Computed values

1. CaSc₂Zn₆ [#191]: r²SCAN resistivity–mean free path product along the worst axis 24.3 ×10⁻¹⁶ Ω m²
2. GdFe6Ga6 [Immm]: r²SCAN plasma energy 3.14 eV, Fermi velocity vF (rms) 3.74 ×10⁵ m/s, ρ0λ product 22.1 ×10⁻¹⁶ Ω m², lowest plasma frequency ωp 2.55 eV, highest plasma frequency ωp in any direction 3.96 eV, product of resistivity and electron mean free path along the most favourable axis 16.5 ×10⁻¹⁶ Ω m²
3. Ba4Hg3Tl [I4/mmm]: r²SCAN lightness in the CIE L*a*b* color space 84, colour parameter a* 0.00, CIE b* -1, chroma (C*ab) 1
4. Ba₄Pt₂Au₅ [#10]: r²SCAN N(EF) 0.25 per eV per atom
5. half-Heusler yttrium palladium bismuthide: r²SCAN number of 6p electrons per bismuth atom in filled states 3.7, mean energy of the filled bismuth 6p states measured from the valence band edge -3.18 eV
6. K₂NaAcBr₆ [#14]: r2SCAN+rVV10 convex hull distance ΔE_hull 56 meV/atom, cohesive energy (E_coh) 3.64 eV per atom, ρ 3.87 g/cm3, heat of formation with spin-orbit effects included -2.065 eV per atom
7. C12H8CuN8NiO4 [C2/c]: r2SCAN+rVV10 number of 2p electrons per oxygen atom in filled states 4.7, mean energy of the filled oxygen 2p states measured from the valence band edge -4.48 eV, number of 2p electrons per nitrogen atom in filled states 3.3, mean energy of the filled nitrogen 2p states measured from the valence band edge -5.09 eV, number of 1s electrons per hydrogen atom in filled states 0.7, mean energy of the filled hydrogen 1s states measured from the valence band edge -6.57 eV
8. La₈NTe₃S₃ [#166]: r2SCAN+rVV10 electric field gradient Vzz at N 0.06 ×10²¹ V/m², EFG asymmetry parameter η at the N site 0.00, size of the N NMR quadrupolar coupling CQ 0.029 MHz, N NQR frequency ν_NQR (highest line) 0.022 MHz, electric field gradient Vzz at Te -3.82 ×10²¹ V/m², EFG asymmetry parameter η at the Te site 0.43
9. La₂ZnCrO₆ [#2]: r2SCAN+U largest sphere-integrated spin magnetisation 1.67 μ_B
10. CaLa₆OsI₁₂ [#148]: r2SCAN+rVV10 formation energy -1.58 eV per atom
11. CrRh₄CuGa₂ [#123]: r²SCAN volume 13.3 A^3/atom
12. NaHg₂AcF₈ [#10]: r²SCAN volume 15.5 A^3/atom
13. Ba6RhPd2Ag [R3]: r²SCAN μ0M 0.013 T, spin polarisation P(EF) -32 %
14. BaCo₂V₂O₈ (barium cobalt vanadate) [#142]: r2SCAN+U single-crystal elastic constant C11 154 GPa, single-crystal elastic constant C12 81.1 GPa, single-crystal elastic constant C13 64.3 GPa, single-crystal elastic constant C33 150 GPa, single-crystal elastic constant C44 53.3 GPa, single-crystal elastic constant C66 50.6 GPa
15. In₃Te [#123]: r2SCAN+rVV10 λ_dip (reflectance) 470 nm, reflectance at the dip minimum 69 %
16. Y₅BiP₄ [#166]: r²SCAN theoretical band gap 0.00 eV
17. Y₁₂Co₆Ag [#204]: r²SCAN smallest cobalt–cobalt separation d_min 2.16 Å, dNN(Y–Co) 2.70 Å, dNN(Y–Ag) 3.48 Å
18. La₆CO₅ [#12]: r²SCAN single-crystal elastic constant C46 16.0 GPa
19. ZnAl₂Se₂S₂ [#5]: HSE theoretical band gap 3.50 eV
20. La₃CrSe₆ [#58]: r2SCAN+rVV10 dNN(Cr–Se) 2.49 Å, dNN(La–Se) 2.97 Å
21. Sr₃Cu₃(PO₄)₄ [#14]: r2SCAN+U net spin moment 0.04 Bohr magnetons per atom
22. ScAg₂Bi [#123]: r²SCAN electric field gradient Vzz at Sc 0.56 ×10²¹ V/m², EFG asymmetry parameter η at the Sc site 0.00, size of the Sc NMR quadrupolar coupling CQ 2.96 MHz, Sc NQR frequency ν_NQR (highest line) 0.634 MHz, electric field gradient Vzz at Ag -4.92 ×10²¹ V/m², EFG asymmetry parameter η at the Ag site 0.00
23. irarsite (IrAsS) [#198]: r²SCAN bulk modulus divided by modulus of rigidity 1.48, longitudinal sound velocity vL 5.85 km s⁻¹, vt 3.48 km s⁻¹, average acoustic velocity 3.86 km s⁻¹, ΘD 452 K, minimum lattice thermal conductivity 1.1 W/m·K
24. Bi₂PuO₄Cl [#123]: r²SCAN DOS at the Fermi level (SOC included) 0.21 per eV per atom